DFT results

Mo4N5Y in P4/mmm, No. 123, +3% [001] uniaxial strain, lateral dimensions fixed / PBE / density of states within about 0.2 eV of the Fermi level: 0.765 states/eV per atom
CrPtS4 in P2/m, No. 10, (100)-plane biaxial strain: +3%, cell clamped out of plane / vdW-DF-cx / density of states within about 0.2 eV of the Fermi level: 0.445 states/eV per atom / spin polarisation near the Fermi level: 36.35 % / largest spin moment on one atom: 2.807 μB
IrCu2Al6 in P2/m, at 16 GPa / r2SCAN / density of states within about 0.2 eV of the Fermi level: 0.279 states/eV per atom
VPd3 in Pm-3m / LDA / density of states within about 0.2 eV of the Fermi level: 1.132 states/eV per atom / mean Fermi velocity: 2.278 10⁵ m/s / spin polarisation near the Fermi level: 90.62 % / largest spin moment on one atom: 1.344 μB
CNNbTa in P63mc, No. 186, (0001)-plane biaxial strain: +1.6%, cell clamped out of plane / LAK / density of states within about 0.2 eV of the Fermi level: 0.273 states/eV per atom
CrNb in R-3m, No. 166 / PBE / density of states within about 0.2 eV of the Fermi level: 1.135 states/eV per atom / mean Fermi velocity: 4.314 10⁵ m/s
As2Cl2MoTa in Cm, No. 8 / LDA / density of states within about 0.2 eV of the Fermi level: 0.477 states/eV per atom
As in Pm-3m, No. 221 / PBEsol (remark: doubtful) / density of states within about 0.2 eV of the Fermi level: 0.402 states/eV per atom
WHfS3Te in P3m1 / LDA / density of states within about 0.2 eV of the Fermi level: 0.440 states/eV per atom
RuAl3 in P-6m2 / PBE / density of states within about 0.2 eV of the Fermi level: 0.593 states/eV per atom / mean Fermi velocity: 5.350 10⁵ m/s
AlSb in Cm, No. 8, initial structure: P1 / WC / density of states within about 0.2 eV of the Fermi level: 0.476 states/eV per atom
LiMoN2 in R3m, No. 160, -1% biaxial strain parallel to (10-10) / PBEsol / density of states within about 0.2 eV of the Fermi level: 0.623 states/eV per atom / mean Fermi velocity: 3.025 10⁵ m/s